First-principles data

LaAcAg$_2$As$_4$ (#8) | r2SCAN with spin-orbit coupling | mean spin splitting at the Fermi level in r2SCAN: 37 meV